Simulation summary

Crystal & Case & Functional & Remark & Mole fraction in the saturated vapor at a total pressure of 1 Torr \\
\hline
gaseous OsC8H7O2 in the saturated vapor over solid Os2(C5H4Me)2(CO)4 & molecular crystal, space group P21/c, 2 formula units per primitive cell, hypothetical packing copied from the Ru analogue & PBE0-D4//rev-vdW-DF2 & the same calculation in rev-vdW-DF2 missed its lab check on differences between like compounds; melting and decomposition are ignored; this method overstates metal-organics' vapor pressures, on average over tenfold & 4.7e-07 \\
gaseous Yb2(C5H5)4(NH2)2 in the saturated vapor over solid Yb2(C5H5)4(NH2)2 & molecular crystal, space group I222 & r²SCAN-D4//rev-vdW-DF2 & the same calculation in rev-vdW-DF2 missed its lab check on differences between like compounds; melting and decomposition are ignored; this method overstates metal-organics' vapor pressures, on average over tenfold & 1 \\
gaseous KC3H9OSi in the saturated vapor over solid K4(OSiMe3)4 & crystalline molecular solid, F-43c symmetry, primitive-cell Z = 2 & r²SCAN-D4//rev-vdW-DF2 & the same calculation in rev-vdW-DF2 missed its lab check on differences between like compounds; melting and decomposition are ignored; this method overstates metal-organics' vapor pressures, on average over tenfold & 9.9e-08 \\
gaseous Al2(NMe2)4(Me)2 in the saturated vapor over solid Al2(NMe2)4(Me)2 & molecular crystal, P21/c, Z = 4 per primitive cell, hypothetical packing taken from the Ga analogue, ordered model of a disordered structure & r²SCAN-D4//rev-vdW-DF2 & the same calculation in rev-vdW-DF2 missed its lab check on differences between like compounds; melting and decomposition are ignored; this method overstates metal-organics' vapor pressures, on average over tenfold & 1 \\
gaseous AlC12H33OSi3 in the saturated vapor over solid Al2(C4H11OSi)2(CH2SiMe3)4 (C4H11OSi has SMILES C[Si](C)(C)C[O-], CH2SiMe3 has SMILES C[Si](C)(C)[CH2-]) & molecular solid in P-1, primitive cell of 2 formula units, assumed to pack like the corresponding gallium compound & PBE0-D4//rev-vdW-DF2 & the same calculation in rev-vdW-DF2 missed its lab check on differences between like compounds; melting and decomposition are ignored; this method overstates metal-organics' vapor pressures, on average over tenfold & 3.9e-08 \\
gaseous In2(C6H12NO)2(Me)4 in the saturated vapor over solid In2(C6H12NO)2(Me)4 (C6H12NO has SMILES CC([O-])=NC(C)(C)C) & molecular crystal, space group P-1, hypothetical packing copied from the Al analogue & r²SCAN+rVV10//rev-vdW-DF2 & the same calculation in rev-vdW-DF2 missed its lab check on differences between like compounds; melting and decomposition are ignored & 0.41 \\
gaseous HfC20H40O5 in the saturated vapor over solid Hf2(thd)2(OiPr)6 & molecular crystal (P-1, 1 f.u. per primitive cell), disordered crystal modelled with a single ordered arrangement & r²SCAN-D4//rev-vdW-DF2 & the same calculation in rev-vdW-DF2 missed its lab check on differences between like compounds; melting and decomposition are ignored; this method overstates metal-organics' vapor pressures, on average over tenfold; a very soft mode may overstate the entropy and pressure & 0.037 \\
gaseous Ag2(C10H19N2)2 in the saturated vapor over solid Ag2(C10H19N2)2 (C10H19N2 has SMILES CC(C)(C)N=C1CCC(C)(C)[N-]1) & crystalline molecular solid, P21/c symmetry, primitive-cell Z = 2 & r²SCAN+rVV10//rev-vdW-DF2 & the same calculation in rev-vdW-DF2 missed its lab check on differences between like compounds; melting and decomposition are ignored; a very soft mode may overstate the entropy and pressure & 1 \\